We ran r2SCAN+U on MoWScO6 (P-31c) and found that its scandium phonon band centre is 282 cm-1, its tungsten phonon band centre is 190 cm-1, its molybdenum phonon band centre is 212 cm-1 and its oxygen phonon band centre is 462 cm-1.

We ran r2SCAN meta-GGA on Co13Pt3 (P-6m2) and found that its per-axis rms displacement of Co atoms from equilibrium at 298 K is 0.077 Å and its per-axis rms displacement of Pt atoms from equilibrium at 298 K is 0.066 Å.

We ran r2SCAN+rVV10 on SnFeAg2Se4 (Pmn21) (remark: without LO-TO splitting) and found that its highest phonon wavenumber at q = 0 (without LO–TO splitting) is 244 cm-1.

We ran HSE06 + SOC on holes in WMoS4 (Cmm2) and found that its Seebeck coefficient (1e+18 cm⁻³ doping, 600 K) is 540 uV/K, its Seebeck coefficient (1e+19 cm⁻³ doping, 600 K) is 344 uV/K, its Seebeck coefficient (1e+20 cm⁻³ doping, 600 K) is 160 uV/K and its Seebeck coefficient (1e+21 cm⁻³ doping, 600 K) is 63 uV/K.

When Ti2PbO5 (Pmmn) (at 300 K) is calculated with r2SCAN meta-GGA, the lattice thermal conductivity along the a axis within a single 100 nm grain is 3.6 W/(m K), the κ_L ∥ b (within one 100 nm grain) is 2.6 W/(m K) and the κ_L along c in a single 100 nm grain is 1.2 W/(m K).

When ScTaSi2O8 (I-4m2) is calculated with r2SCAN meta-GGA, the vibrational Helmholtz energy A_vib at 50 K is 90 meV per atom, the vibrational Helmholtz energy A_vib at 100 K is 90 meV per atom, the vibrational Helmholtz energy A_vib at 200 K is 84 meV per atom, the vibrational Helmholtz energy A_vib at 298 K is 73 meV per atom, the vibrational Helmholtz energy A_vib at 600 K is 7 meV per atom and the vibrational Helmholtz energy A_vib at 1000 K is -133 meV per atom.

When electrons in Al2GeO5 (Cmcm) is calculated with r2SCAN + SOC, the Seebeck coefficient (1e+18 cm⁻³ doping, 300 K) is -394 uV/K, the Seebeck coefficient (1e+19 cm⁻³ doping, 300 K) is -204 uV/K and the Seebeck coefficient (1e+20 cm⁻³ doping, 300 K) is -64 uV/K.

When BaPH (R3m) is calculated with r2SCAN meta-GGA, the barium phonon band centre is 80 cm-1, the phosphorus phonon band centre is 180 cm-1 and the hydrogen phonon band centre is 1047 cm-1.

We ran r2SCAN + SOC on holes in Sr2Ca2Bi2S (I4/mmm) (remark: The undoped crystal's own electrons and holes change the coefficient by 10 μV/K or more up to 10¹⁸ per cm³ at 900 K, and the second set's often at heavier doping and lower temperature too. Those values hang on the gap, and on giving electrons and holes the same relaxation time. r2SCAN usually makes a gap too narrow) and found that its maximum PF/τ at 300 K with a Seebeck coefficient of at least 100 μV/K in magnitude is 3.1 ×10¹⁰ W/(m K² s).

We ran r2SCAN + SOC on electrons in Cd2HgSe3 (Cc) (remark: The undoped crystal's own electrons and holes change the coefficient by 10 μV/K or more up to 10¹⁸ per cm³ at 900 K, and the second set's often at heavier doping and lower temperature too. Those values hang on the gap, and on giving electrons and holes the same relaxation time. r2SCAN usually makes a gap too narrow. HSE06 gives these bands a gap of 0.81 eV) and found that its maximum PF/τ at 300 K is 0.82 ×10¹⁰ W/(m K² s), its maximum PF/τ at 600 K is 2.3 ×10¹⁰ W/(m K² s) and its maximum PF/τ at 900 K is 4.5 ×10¹⁰ W/(m K² s).

When HfAg4Te4 (I-42m) is calculated with r2SCAN meta-GGA (remark: signs depend on the cell's orientation), the second-harmonic generation coefficient d14 is 18.8 pm/V.

When CuC6H8O4·2H2O (P-1) is calculated with r2SCAN+rVV10, the phonon cutoff frequency is 3244 cm-1, the highest LO phonon frequency at Γ is 3230 cm-1, the phonon band centre is 1139 cm-1, the Debye temperature θ_D from the average phonon frequency is 2184 K, the widest gap in the phonon density of states is 1248 cm-1 and the energy of zero-point lattice vibrations is 211.7 meV per atom.